Within GGA-PBEsol, Hf2Zr2CN (space group Cmmm) is found to have an average DOS within approximately ±0.4 eV of the Fermi level of 0.547 states/eV per atom.
The (1 0 0) surface of YPd2Au8 (space group C2/m) (7.2 Å film) was studied in MGGAC, where its calculated VBM–CBM gap equals 0.00 eV.
The (1 0 0) surface of Al3B2As5 (space group I-4m2) (3.7 Å film) was studied in r²SCAN, where its E_vac − E_VBM equals 5.33 eV.
The (1 0 0) surface of BaSrRhO3 (space group C2/m) (13.0 Å film) was studied in PBEsol+DMFT, where its largest paramagnetic-state d-shell local moment at long times equals 0.445 μB, its max. d-shell μ_inst equals 1.265 μB and its quasiparticle mass enhancement equals 1.722.
Within HSEsol, a neutral H interstitial defect in CaRh6As4 (space group P-6m2) (33-atom cell) is found to have an average DOS within approximately ±0.4 eV of the Fermi level of 0.342 states/eV per atom.
Within HSE, the (1 1 0) surface of AgCu2Al (space group P4mm) (10.9 Å film) is found to have a work function Φ of 4.62 eV.
B2 cobalt aluminide was studied in mBEEF, where its average DOS within approximately ±0.4 eV of the Fermi level equals 0.438 states/eV per atom.
The (110) surface of Pt4NiAg (space group P4/mmm) (3.9 Å film) was studied in r²SCAN (remark: doubtful), where its work function Φ equals 5.43 eV.